{"formula": "Pd2Cu3", "sg": "No. 123", "xc": "r2SCAN meta-GGA", "Pd 4d partial density of states at the Fermi level per eV per Pd atom": 0.23, "Cu 3d partial density of states at the Fermi level per eV per Cu atom": 0.14}
{"formula": "Rb3LaF7", "sg": "No. 8", "xc": "r2SCAN meta-GGA", "La 5d partial density of states at the Fermi level per eV per La atom": 0.004, "La 4f partial density of states at the Fermi level per eV per La atom": 0.005, "F 2p partial density of states at the Fermi level per eV per F atom": 0.36}
{"formula": "Sr2Cu3ZnGa4", "sg": "P-4m2", "xc": "r2SCAN meta-GGA", "Sr 4d partial density of states at the Fermi level per eV per Sr atom": 0.54, "Cu 3d partial density of states at the Fermi level per eV per Cu atom": 0.12, "Zn 3d partial density of states at the Fermi level per eV per Zn atom": 0.017, "Ga 4s partial density of states at the Fermi level per eV per Ga atom": 0.043, "Ga 4p partial density of states at the Fermi level per eV per Ga atom": 0.60}
{"formula": "Ba7AgSb2O2", "sg": "No. 139", "xc": "r2SCAN+rVV10", "Ba 5d partial density of states at the Fermi level per eV per Ba atom": 0.23, "Ag 4d partial density of states at the Fermi level per eV per Ag atom": 0.017, "Sb 5s partial density of states at the Fermi level per eV per Sb atom": 0.002, "Sb 5p partial density of states at the Fermi level per eV per Sb atom": 0.021, "O 2p partial density of states at the Fermi level per eV per O atom": 0.003}
{"formula": "Pd4Ag2Au3", "sg": "No. 12", "xc": "r2SCAN meta-GGA", "Pd 4d partial density of states at the Fermi level per eV per Pd atom": 0.54, "Ag 4d partial density of states at the Fermi level per eV per Ag atom": 0.047, "Au 5d partial density of states at the Fermi level per eV per Au atom": 0.13}
{"formula": "CdFeTeO6", "sg": "No. 102", "xc": "r2SCAN+U", "Cd 4d partial density of states at the Fermi level per eV per Cd atom": 0.091, "Fe 3d partial density of states at the Fermi level per eV per Fe atom": 0.12, "Te 5s partial density of states at the Fermi level per eV per Te atom": 0.00, "Te 5p partial density of states at the Fermi level per eV per Te atom": 0.008, "O 2p partial density of states at the Fermi level per eV per O atom": 0.36}
{"formula": "Nb2Fe3Ga", "sg": "No. 194", "xc": "r2SCAN meta-GGA", "Nb 4d partial density of states at the Fermi level per eV per Nb atom": 1.39, "Fe 3d partial density of states at the Fermi level per eV per Fe atom": 0.77, "Ga 4s partial density of states at the Fermi level per eV per Ga atom": 0.029, "Ga 4p partial density of states at the Fermi level per eV per Ga atom": 0.27}
{"formula": "TaNi2Rh", "sg": "No. 38", "xc": "r2SCAN meta-GGA", "Ta 5d partial density of states at the Fermi level per eV per Ta atom": 0.23, "Ni 3d partial density of states at the Fermi level per eV per Ni atom": 0.28, "Rh 4d partial density of states at the Fermi level per eV per Rh atom": 0.21}
{"formula": "SmCo3P2", "sg": "No. 59", "xc": "r2SCAN meta-GGA", "Sm 5d partial density of states at the Fermi level per eV per Sm atom": 0.48, "Co 3d partial density of states at the Fermi level per eV per Co atom": 0.60, "P 3p partial density of states at the Fermi level per eV per P atom": 0.20}
{"formula": "LaCuGaGe2", "sg": "No. 119", "xc": "r2SCAN meta-GGA", "La 5d partial density of states at the Fermi level per eV per La atom": 0.61, "La 4f partial density of states at the Fermi level per eV per La atom": 0.16, "Cu 3d partial density of states at the Fermi level per eV per Cu atom": 0.15, "Ga 4s partial density of states at the Fermi level per eV per Ga atom": 0.090, "Ga 4p partial density of states at the Fermi level per eV per Ga atom": 0.16, "Ge 4s partial density of states at the Fermi level per eV per Ge atom": 0.066}
{"formula": "WFe2Ni9", "sg": "No. 123", "xc": "r2SCAN meta-GGA", "W 5d partial density of states at the Fermi level per eV per W atom": 0.69, "Fe 3d partial density of states at the Fermi level per eV per Fe atom": 0.43, "Ni 3d partial density of states at the Fermi level per eV per Ni atom": 0.42}
{"formula": "Sr2ScAg3Sb4", "sg": "No. 115", "xc": "r2SCAN+rVV10", "Sr 4d partial density of states at the Fermi level per eV per Sr atom": 0.36, "Sc 3d partial density of states at the Fermi level per eV per Sc atom": 1.71, "Ag 4d partial density of states at the Fermi level per eV per Ag atom": 0.035, "Sb 5s partial density of states at the Fermi level per eV per Sb atom": 0.029, "Sb 5p partial density of states at the Fermi level per eV per Sb atom": 0.18}
{"formula": "Ca2In5Ga", "sg": "No. 139", "xc": "r2SCAN meta-GGA", "Ca 3d partial density of states at the Fermi level per eV per Ca atom": 0.36, "In 5s partial density of states at the Fermi level per eV per In atom": 0.077, "In 5p partial density of states at the Fermi level per eV per In atom": 0.29, "Ga 4s partial density of states at the Fermi level per eV per Ga atom": 0.10, "Ga 4p partial density of states at the Fermi level per eV per Ga atom": 0.33}
{"formula": "HfRh5Ga4", "sg": "No. 123", "xc": "r2SCAN meta-GGA", "Hf 5d partial density of states at the Fermi level per eV per Hf atom": 0.60, "Rh 4d partial density of states at the Fermi level per eV per Rh atom": 0.30, "Ga 4s partial density of states at the Fermi level per eV per Ga atom": 0.043, "Ga 4p partial density of states at the Fermi level per eV per Ga atom": 0.10}
{"formula": "Ir3CuGa4", "sg": "I4/mmm", "xc": "r2SCAN meta-GGA", "Ir 5d partial density of states at the Fermi level per eV per Ir atom": 0.25, "Cu 3d partial density of states at the Fermi level per eV per Cu atom": 0.098, "Ga 4s partial density of states at the Fermi level per eV per Ga atom": 0.028, "Ga 4p partial density of states at the Fermi level per eV per Ga atom": 0.11}
{"formula": "Sr2TmReO6", "sg": "Fm-3m", "xc": "r2SCAN meta-GGA", "Sr 4d partial density of states at the Fermi level per eV per Sr atom": 0.068, "Tm 5d partial density of states at the Fermi level per eV per Tm atom": 0.039, "Re 5d partial density of states at the Fermi level per eV per Re atom": 1.87, "O 2p partial density of states at the Fermi level per eV per O atom": 0.19}
{"formula": "Y3Cu2Au", "sg": "No. 123", "xc": "r2SCAN meta-GGA", "Y 4d partial density of states at the Fermi level per eV per Y atom": 0.69, "Cu 3d partial density of states at the Fermi level per eV per Cu atom": 0.096, "Au 5d partial density of states at the Fermi level per eV per Au atom": 0.071}
{"formula": "SrRh3BAs", "sg": "No. 63", "xc": "r2SCAN meta-GGA", "Sr 4d partial density of states at the Fermi level per eV per Sr atom": 0.16, "Rh 4d partial density of states at the Fermi level per eV per Rh atom": 0.35, "B 2p partial density of states at the Fermi level per eV per B atom": 0.18, "As 4s partial density of states at the Fermi level per eV per As atom": 0.012, "As 4p partial density of states at the Fermi level per eV per As atom": 0.35}
{"formula": "LaZr2Zn", "sg": "P4mm", "xc": "r2SCAN meta-GGA", "La 5d partial density of states at the Fermi level per eV per La atom": 1.36, "La 4f partial density of states at the Fermi level per eV per La atom": 0.21, "Zr 4d partial density of states at the Fermi level per eV per Zr atom": 1.07, "Zn 3d partial density of states at the Fermi level per eV per Zn atom": 0.017}
{"formula": "La4AuSe2S", "sg": "No. 10", "xc": "r2SCAN+rVV10", "La 5d partial density of states at the Fermi level per eV per La atom": 1.10, "La 4f partial density of states at the Fermi level per eV per La atom": 0.15, "Au 5d partial density of states at the Fermi level per eV per Au atom": 0.067, "Se 4p partial density of states at the Fermi level per eV per Se atom": 0.13, "S 3p partial density of states at the Fermi level per eV per S atom": 0.054}
{"formula": "Nb2CrRu", "sg": "No. 123", "xc": "r2SCAN meta-GGA", "Nb 4d partial density of states at the Fermi level per eV per Nb atom": 0.26, "Cr 3d partial density of states at the Fermi level per eV per Cr atom": 0.34, "Ru 4d partial density of states at the Fermi level per eV per Ru atom": 0.29}
{"formula": "CePa3Se8", "sg": "No. 166", "xc": "r2SCAN+rVV10", "Ce 5d partial density of states at the Fermi level per eV per Ce atom": 0.021, "Ce 4f partial density of states at the Fermi level per eV per Ce atom": 2.05, "Pa 6d partial density of states at the Fermi level per eV per Pa atom": 0.041, "Pa 5f partial density of states at the Fermi level per eV per Pa atom": 1.02, "Se 4p partial density of states at the Fermi level per eV per Se atom": 0.027}
{"formula": "Y5ZnBi2", "sg": "No. 62", "xc": "r2SCAN+rVV10", "Y 4d partial density of states at the Fermi level per eV per Y atom": 0.55, "Zn 3d partial density of states at the Fermi level per eV per Zn atom": 0.010, "Bi 6s partial density of states at the Fermi level per eV per Bi atom": 0.004, "Bi 6p partial density of states at the Fermi level per eV per Bi atom": 0.045}
{"formula": "Hf2RuIr", "sg": "No. 123", "xc": "r2SCAN meta-GGA", "Hf 5d partial density of states at the Fermi level per eV per Hf atom": 0.40, "Ru 4d partial density of states at the Fermi level per eV per Ru atom": 0.60, "Ir 5d partial density of states at the Fermi level per eV per Ir atom": 0.47}